Computed values

- V_N near the Si2N2O/Si(001) interface, 0.2 Å into the Si from interface 1, total charge +2, reaction: H in the N vacancy → the vacancy + H on a nearby anion: r²SCAN + harmonic transition-state theory (remark: one path at one site in one model; only H's modes are counted; no tunnelling; not checked against measurements) k_H/k_D for the forward reaction at 125 °C 1.8, k_H/k_D for the forward reaction at 400 °C 1.6, hydrogen-to-deuterium isotope effect on the backward reaction rate at 125 °C 4.7, hydrogen-to-deuterium isotope effect on the backward reaction rate at 400 °C 2.6
- a Ga dangling bond (backed by two As and one O) near the interface of Al2O3 on cation-terminated In0.5Ga0.5As(001), 0.5 Å into the In0.5Ga0.5As from interface 2, the lower cation-terminated (001) face of In0.5Ga0.5As against Al2O3, total charge +1, reaction: Ga-H + H on an anion → bare Ga + H2: r²SCAN + harmonic transition-state theory (remark: one path at one site in one model; only H's modes are counted, with one too many at the saddle; no tunnelling; not checked against measurements) k_H/k_D for the forward reaction at 125 °C 1.9, k_H/k_D for the forward reaction at 400 °C 1.4, hydrogen-to-deuterium isotope effect on the backward reaction rate at 125 °C 1.1, hydrogen-to-deuterium isotope effect on the backward reaction rate at 400 °C 1.2
- a-Hf0.5Zr0.5O2/a-SiO2 interface with a nearby oxygen vacancy, 1.2 Å into the amorphous Hf0.5Zr0.5O2 from interface 1, total charge +1, reaction: H in the O vacancy → the vacancy + H on a nearby anion: r²SCAN + harmonic transition-state theory (remark: one path at one site in one model; only H's modes are counted; no tunnelling; not checked against measurements) k_H/k_D for the forward reaction at 125 °C 0.9, k_H/k_D for the forward reaction at 400 °C 1.1, hydrogen-to-deuterium isotope effect on the backward reaction rate at 125 °C 2.1, hydrogen-to-deuterium isotope effect on the backward reaction rate at 400 °C 1.7
- normal Hf-O bond near the interface of a-HfO2 on a-In2O3, 1.5 Å into the amorphous HfO2 from interface 2, total charge 0, reaction: Hf-O + H2O → Hf-OH + H-O: r²SCAN + harmonic transition-state theory (remark: one path at one site in one model; the bonds that change differ from those named; only H's modes are counted, with one too many at the saddle; no tunnelling; not checked against measurements) k_H/k_D for the forward reaction at 125 °C 0.9, k_H/k_D for the forward reaction at 400 °C 0.9, hydrogen-to-deuterium isotope effect on the backward reaction rate at 125 °C 1.1, hydrogen-to-deuterium isotope effect on the backward reaction rate at 400 °C 1.1
- near-interface regular oxygen atom, a-HfO2 on a-InGa3Zn2O8, 3.4 Å into the amorphous HfO2 from interface 1, total charge +1, reaction: O-H → H on another O, sought towards the channel's middle: r²SCAN + harmonic transition-state theory (remark: one path at one site in one model; an end point may not be fully relaxed; may include a change elsewhere in the stack; only H's modes are counted; no tunnelling; not checked against measurements) k_H/k_D for the forward reaction at 125 °C 1.4, k_H/k_D for the forward reaction at 400 °C 1.4
- a-HfO2/a-Al2O3 interface with a nearby oxygen vacancy, 0.1 Å into the amorphous Al2O3 from interface 1, total charge +2, reaction: H in the O vacancy + H on a nearby anion → the vacancy + H2: r²SCAN + harmonic transition-state theory (remark: one path at one site in one model; more than one step, with one saddle converged; only H's modes are counted, with one too many at the saddle; no tunnelling; not checked against measurements) k_H/k_D for the forward reaction at 125 °C 1.3, k_H/k_D for the forward reaction at 400 °C 1.1, hydrogen-to-deuterium isotope effect on the backward reaction rate at 125 °C 0.9, hydrogen-to-deuterium isotope effect on the backward reaction rate at 400 °C 1.0
- regular silicon-silicon bond close to the Si(001)/nitrided SiO2 interface, 1.2 Å into the Si from interface 1, total charge 0, reaction: Si-Si + HF → Si-F + H-Si: r²SCAN + harmonic transition-state theory (remark: one path at one site in one model; only H's modes are counted; no tunnelling; not checked against measurements) k_H/k_D for the forward reaction at 125 °C 4.3, k_H/k_D for the forward reaction at 400 °C 2.5, hydrogen-to-deuterium isotope effect on the backward reaction rate at 125 °C 2.0, hydrogen-to-deuterium isotope effect on the backward reaction rate at 400 °C 1.6
- SiO2/Si0.5Ge0.5(001) strained to Si, Si dangling bond (backed by two Si and one Ge, a model of the Pb1 centre) near the interface, 1.0 Å into the Si0.5Ge0.5 from interface 1, total charge +1, reaction: Si-H + H in a bond of the channel → bare Si + H2: r²SCAN + harmonic transition-state theory (remark: one path at one site in one model; the reactants have a lower arrangement; only H's modes are counted; no tunnelling; the same calculation in HSE06 missed its lab check) k_H/k_D for the forward reaction at 125 °C 2.0, k_H/k_D for the forward reaction at 400 °C 1.7
- regular Al-O bond near the interface of Al2O3 on Al0.25Ga0.75N(0001), 1.6 Å into the amorphous Al2O3 from interface 1, the Ga face, (0001), of Al0.25Ga0.75N against Al2O3, total charge 0, reaction: among the atoms of Al-O + H2O, a step that breaks Ga-O, O-Al, O-Al, Al-O and O-H and forms Ga-O, Al-O, O-H, O-Al, Al-O, Al-O and Al-O: r²SCAN + harmonic transition-state theory (remark: one path at one site in one model; a more direct path may be much lower; more than one step, with one saddle converged; only H's modes are counted, with one too many at the saddle; no tunnelling; not checked against measurements) k_H/k_D for the forward reaction at 125 °C 1.8, k_H/k_D for the forward reaction at 400 °C 1.4, hydrogen-to-deuterium isotope effect on the backward reaction rate at 125 °C 1.4, hydrogen-to-deuterium isotope effect on the backward reaction rate at 400 °C 1.2
- normal Si-O bond near the interface of a-SiO2 on a-InGaZnO4, 0.4 Å into the amorphous InGaZnO4 from interface 1, total charge 0, reaction: Si-O + H2S → Si-SH + H-O: r²SCAN + harmonic transition-state theory (remark: one path at one site in one model; only H's modes are counted; no tunnelling; not checked against measurements) k_H/k_D for the forward reaction at 125 °C 2.5, k_H/k_D for the forward reaction at 400 °C 1.9, hydrogen-to-deuterium isotope effect on the backward reaction rate at 125 °C 4.2, hydrogen-to-deuterium isotope effect on the backward reaction rate at 400 °C 2.6
- SiO2/Si0.75Ge0.25(001) strained to Si, Si dangling bond (backed by two Si and one Ge, a model of the Pb1 centre) near the interface, 1.0 Å into the Si0.75Ge0.25 from interface 1, total charge 0, reaction: Si• + H2 → Si-H + H: r²SCAN + harmonic transition-state theory (remark: one path at one site in one model; only H's modes are counted; no tunnelling; the same calculation in HSE06 missed its lab check) k_H/k_D for the forward reaction at 125 °C 4.3, k_H/k_D for the forward reaction at 400 °C 2.7, hydrogen-to-deuterium isotope effect on the backward reaction rate at 125 °C 1.5, hydrogen-to-deuterium isotope effect on the backward reaction rate at 400 °C 1.5
- a-HfO2/a-InGaZn4O7 interface with a nearby oxygen vacancy, 5.4 Å into the amorphous HfO2 from interface 1, total charge +2, reaction: H in the O vacancy + H on a nearby anion → the vacancy + H2: r²SCAN + harmonic transition-state theory (remark: one path at one site in one model; only H's modes are counted, with one too many at the saddle; no tunnelling; not checked against measurements) k_H/k_D for the forward reaction at 125 °C 2.1, k_H/k_D for the forward reaction at 400 °C 1.5, hydrogen-to-deuterium isotope effect on the backward reaction rate at 125 °C 1.7, hydrogen-to-deuterium isotope effect on the backward reaction rate at 400 °C 1.4